Task: estimate the PBE0 result for Ba2LiAgHfS5 (space group P-1, #2) (remark: doubtful: it includes the strain energy of another functional's geometry).
Answer: energy of mixing from Ba2Li2HfS5 and Ba2Ag2HfS5 in the C2/m structure -2.838 meV/atom